Q: What does MACE-MPA-0 (machine-learned potential) give for ScCdInO₄ in R3m, No. 160?
A: The bulk modulus K is 128 GPa.

Task: estimate the PET-OMAD-S (machine-learned potential) result for hafnium germanate (HfGeO₄) in Pmmm, No. 47.
Answer: bulk modulus K 210 GPa
When HfGeO4 (I41/a) is measured, the bulk modulus is 242 GPa.

Q: What does HSE06 hybrid DFT give for Pd₃Cu in Pm3̄m, No. 221?
A: The bulk modulus K is 165 GPa.

Task: estimate the DFT-LDA result for LaTeF in P6̄m2, No. 187.
Answer: bulk modulus K 83 GPa

Task: estimate the HSEsol result for Hf₂Ti₂P in P3̄m1, No. 164.
Answer: bulk modulus K 123 GPa

Q: What does DFT (PBEsol) give for In₄GaAs₅ in Imm2, No. 44?
A: The bulk modulus K is 58 GPa.

Task: estimate the HSE06 hybrid DFT result for B₃Al₂As₄Sb in R3m, No. 160.
Answer: bulk modulus K 98 GPa

Q: What does r2SCAN meta-GGA give for RbSnInF₆ in P1, No. 1 (remark: doubtful)?
A: The bulk modulus K is 19 GPa.

Task: estimate the MACE-MPA-0 (machine-learned potential) result for Pb2TiSiO6 in P4/mmm.
Answer: bulk modulus K 179 GPa

Q: What does DFT (PBEsol) give for Au₂CuSn in R3m, No. 160?
A: The bulk modulus K is 110 GPa.

Task: estimate the PET-OMAD-S (machine-learned potential) result for MgLu₂TiO₆ in R3̄, No. 148.
Answer: bulk modulus K 128 GPa

Q: What does DFT (PBEsol) give for BaSrLa₄Mg₂O₁₀ in I422, No. 97?
A: The bulk modulus K is 112 GPa.